SnSi4 (space group R-3m) (on the lattice of GeSi4) was studied in DFT-PBE, where its density of states within about 0.2 eV of the Fermi level equals 0.189 states/eV per atom.
Within PBE+D4, ordered InTe0.5Se0.5 (space group R3m, No. 160) is found to have a shear modulus (Hill average) of 13.76 GPa, a Young's modulus (Hill average) of 35.19 GPa, an elastic constant C11 of 55.61 GPa, an elastic constant C12 of 17.21 GPa, an elastic constant C13 of 15.87 GPa and an elastic constant C33 of 35.06 GPa.
SnGeSi2N4 (space group I-4) (at 8 GPa) was studied in DFT-r2SCAN, where its lattice constant a equals 5.135 Å, its lattice constant c equals 7.300 Å, its density equals 5.236 g/cm³, its mean distance to the nearest neighbour equals 1.902 Å and its mean distance from the Sn site to its 4 nearest neighbours equals 2.475 Å.
Within DFT-r2SCAN, ordered W0.5Mo0.5O3 (space group P2_1, No. 4) is found to have a lattice constant a of 3.931 Å, a lattice constant b of 7.432 Å, a lattice constant c of 7.539 Å, a density of 5.665 g/cm³, a mean distance to the nearest neighbour of 1.780 Å and a β of the conventional cell of 90.04 °.
ordered Si0.375Ge0.625 (space group P-43m, No. 215) (ε_biax = -0.5% in the (001) plane) was studied in DFT-PBE (remark: without LO-TO splitting), where its highest zone-center phonon frequency equals 396 cm⁻¹.
Within DFT (LDA), ordered HgS0.5Te0.5 (space group P-4m2, No. 115) (under uniaxial strain of +0.5% in the [001] direction) is found to have an energy relative to the unstrained cell of 0.060 meV/atom and a uniaxial stress, positive in tension of 0.132 GPa.
Pd2Pt (space group I4/mmm, No. 139) (under uniaxial strain of +2% in the [100] direction) was studied in rev-vdW-DF2, where its density of states within about 0.2 eV of the Fermi level equals 2.045 states/eV per atom.
Within DFT-PBEsol, RuTi2LaO6 (space group Cm, No. 8) is found to have a density of 6.080 g/cm³, a mean distance to the nearest neighbour of 2.004 Å, a lattice constant a of 5.512 Å, a lattice constant b of 5.457 Å, a lattice constant c of 7.842 Å and a β of the conventional cell of 91.50 °.
Si2CGe (space group P3m1, No. 156) (under uniaxial strain of +0.75% in the [1-100] direction) was studied in DFT-PBEsol, where its lattice constant a equals 3.396 Å, its lattice constant c equals 18.01 Å, its density equals 3.918 g/cm³, its mean distance to the nearest neighbour equals 2.052 Å, its shortest distance from Si to its first shell of neighbours equals 1.893 Å and its longest distance from Si to its first shell of neighbours equals 2.337 Å.
Within DFT-PBE, Ga4Ge3 (space group C2/m, No. 12) is found to have a density of states within about 0.2 eV of the Fermi level of 0.405 states/eV per atom.
Sn2Mn3V3 (space group Pm, No. 6) (under uniaxial strain of -1% in the [010] direction) was studied in MACE-MPA-0 (machine-learned potential), where its volume equals 14.8 Å³ per atom.
Within DFT (LDA), As2P5Cl3 (space group Cm, No. 8) is found to have a density of states within about 0.2 eV of the Fermi level of 0.237 states/eV per atom.
ordered Ga0.75Al0.25P (space group Pmm2, No. 25) (sheared by +1.12% between the [100] and [010] axes) was studied in GFN1-xTB (tight binding), where its energy relative to the unstrained cell equals 0.225 meV/atom and its shear stress equals 0.294 GPa.
Within DFT-PBE, InAlSb2 (space group R3m) is found to have a volume of 33.4 Å³ per atom.
HfNbN2 (space group Cm) (+2% biaxial strain in the (001) plane) was studied in DFT-PBEsol, where its density of states within about 0.4 eV of the Fermi level equals 0.356 states/eV per atom, its energy relative to the unstrained cell equals 16.38 meV/atom and its mean in-plane stress, positive in tension equals 11.78 GPa.
PbSn4Ge3 (space group Pm, No. 6) (sheared by +0.75% between the [010] and [001] axes) was studied in DFT-PBEsol, where its mean distance to the nearest neighbour equals 2.620 Å, its shortest distance from Ge to its first shell of neighbours equals 2.483 Å and its longest distance from Ge to its first shell of neighbours equals 2.704 Å.
Experimentally, K2ReCl6 (Fm-3m) has an ordered moment of 2.6 μB (for Re, 4.2 K). Within WC, antifluorite K2ReCl6 (space group Fm-3m) is found to have a largest spin moment on one atom of 2.132 μB.
Within DFT-PBE, Co4GeP8 (space group I4_1/a, No. 88) is found to have a net magnetic moment of 0.00 μB per atom.
A nanosheet of ordered ZrSnS0.5Se3.5 (uniaxial strain εyy = -1.2%, y in-plane and ⊥ shortest lattice vector) was studied in DFT-PBEsol, where its work function equals 5.84 eV.
In2AuNi (space group P2/m, No. 10) was studied in DFT-PBEsol, where its lattice constant a equals 5.572 Å, its lattice constant b equals 4.479 Å, its lattice constant c equals 9.302 Å, its density equals 10.41 g/cm³, its mean distance to the nearest neighbour equals 2.657 Å and its β of the conventional cell equals 90.26 °.
moncheite (PtTe2) was studied in rev-vdW-DF2, where its density of states within about 0.2 eV of the Fermi level equals 0.431 states/eV per atom and its mean Fermi velocity equals 5.671 10⁵ m/s.
alpha-Ge3N4 (-2.4% (0001) biaxial strain, out-of-plane dimension fixed) was studied in DFT-PBE, where its mean electron effective mass equals 0.27 electron masses.
As measured, unstrained SnS (Pnma) has a longitudinal speed of sound of 3715 m/s (ultrasonic pulse echo) and a transverse speed of sound of 1701 m/s (ultrasonic pulse echo). As measured, unstrained SnS (orthorhombic layer, Pnma) has a Debye temperature of 300 K (calorimetric, three-dimensional Debye fit over narrow temperature range). rock salt SnS (using the SnSe cell parameters) was studied in DFT-PBE, where its longitudinal speed of sound in a polycrystal equals 3.870 km/s, its transverse speed of sound in a polycrystal equals 2.361 km/s and its elastic Debye temperature equals 256.8 K.
Within PET-OMat-S (machine-learned potential), NiMn2S2Se (space group P3m1, No. 156) (ε_biax = -2% in the (11-20) plane) is found to have an energy relative to the unstrained cell of 5.774 meV/atom and a mean in-plane stress, positive in tension of -3.079 GPa.